Calculated properties

We ran r2SCAN+D4 on In₂PAs (I4̄2d, tetragonal) and found that its heat of formation is -0.37 eV atom⁻¹.

When La₂TiFeO₆ (P4/mmm, tetragonal) is calculated with DFT-PBEsol, the heat of formation is -2.91 eV atom⁻¹.

We ran PET-OMat-S (machine-learned potential) on Ti6GaSn (P-6m2) and found that its heat of formation is -0.30 eV atom⁻¹.

We ran DFT-r2SCAN on Mo2SeTe3 (P-6m2) (remark: doubtful: it includes the strain energy of another functional's geometry) and found that its heat of formation is -0.39 eV atom⁻¹.

When hexagonal ZnS (started as wurtzite) is calculated with DFT (LDA) (remark: doubtful: it includes the strain energy of another functional's geometry), the heat of formation is -0.87 eV atom⁻¹. Experiment gives ZnS (phase not stated) a formation enthalpy of -201.8 kJ/mol (298 K).

When MoRh₅ (Cm, monoclinic) is calculated with PET-OMat-S (machine-learned potential), the heat of formation is -0.13 eV atom⁻¹.

When Sc₅Ru₃ (P6₃/mcm, hexagonal) is calculated with DFT-PBE, the heat of formation is -0.43 eV atom⁻¹.

When HfTi₂ZrN₄ (P2/m, monoclinic) is calculated with AM05, the heat of formation is -2.05 eV atom⁻¹.

When Mg₁₀GeBi (C2, monoclinic) is calculated with SCAN (remark: doubtful: it includes the strain energy of another functional's geometry), the heat of formation is -0.05 eV atom⁻¹.

When NbSiC₂ (P4̄m2, tetragonal) is calculated with rVV10 (remark: doubtful: it includes the strain energy of another functional's geometry), the heat of formation is 0.22 eV atom⁻¹.

We ran DFT-PBE on SnWO5 (Pmn21) (remark: doubtful: it includes the strain energy of another functional's geometry) and found that its heat of formation is -1.71 eV atom⁻¹.

We ran DFT-PBEsol on CuPt-ordered AlGaAs₂ and found that its heat of formation is -0.37 eV atom⁻¹.

We ran DFT (LDA) on CuHgS2 (P-6m2) (remark: doubtful: it includes the strain energy of another functional's geometry) and found that its heat of formation is -0.02 eV atom⁻¹.

We ran DFT-PBEsol on Mg₂NiH₄ (Cmmm, orthorhombic) and found that its heat of formation is -0.22 eV atom⁻¹.

When LaYHf₂O₇ (Imma, orthorhombic) is calculated with DFT-r2SCAN (remark: doubtful: it includes the strain energy of another functional's geometry), the heat of formation is -3.94 eV atom⁻¹.

We ran PBE+U on Gd2Os3Ga8Al2 (P4/mbm) and found that its heat of formation is -0.40 eV atom⁻¹.

When ScTa (P3̄m1, trigonal) is calculated with DFT-PBE, the heat of formation is 0.22 eV atom⁻¹.

We ran DFT-PBE on InGa₂Sb₂As (I4̄m2, tetragonal) and found that its heat of formation is -0.16 eV atom⁻¹.

When ZrPt₂Si₃ (Pmc2₁, orthorhombic) is calculated with DFT (LDA), the heat of formation is -0.74 eV atom⁻¹.

We ran MACE-MPA-0+D3(BJ) (machine-learned potential) on Mo₂S₃Te (Imm2, orthorhombic) and found that its heat of formation is -0.78 eV atom⁻¹.

We ran DFT-PBEsol on antiperovskite Co3SnC (Pm-3m) and found that its heat of formation is -0.08 eV atom⁻¹.

We ran DFT-r2SCAN on orthorhombic MgSiN₂ (Pna2₁, orthorhombic) (remark: doubtful: it includes the strain energy of another functional's geometry) and found that its heat of formation is -1.42 eV atom⁻¹.

We ran revTPSS on WSe₃ (P6/mmm, hexagonal) (remark: doubtful: it includes the strain energy of another functional's geometry) and found that its heat of formation is 0.23 eV atom⁻¹.

We ran DFT-PBE on Ru4Co3Ni (P4/mmm) and found that its heat of formation is 0.33 eV atom⁻¹.

We ran DFT-PBE on VGe₂ (Pnma, orthorhombic) and found that its heat of formation is -0.12 eV atom⁻¹.

When Bi2SbTe2S (P-3m1) is calculated with DFT (LDA), the heat of formation is -0.08 eV atom⁻¹.

When KNaBeF4 (P63) is calculated with SevenNet-0 (machine-learned potential), the heat of formation is -3.01 eV atom⁻¹.

We ran WC on AuInSn₂ (P3̄m1, trigonal) and found that its heat of formation is -0.05 eV atom⁻¹.

When KCo₂Mg₉ (P6/mmm, hexagonal) is calculated with LAK (remark: doubtful: it includes the strain energy of another functional's geometry), the heat of formation is 0.22 eV atom⁻¹.

When In₂GaAlSb₄ (P4̄m2, tetragonal) is calculated with DFT-r2SCAN, the heat of formation is -0.23 eV atom⁻¹.

We ran DFT (LDA) on Cr₄GaInC₂ (P6̄m2, hexagonal) and found that its heat of formation is -0.11 eV atom⁻¹.

When Bi₂YLuO₆ (P3m1, trigonal) is calculated with DFT-PBEsol, the heat of formation is -2.44 eV atom⁻¹.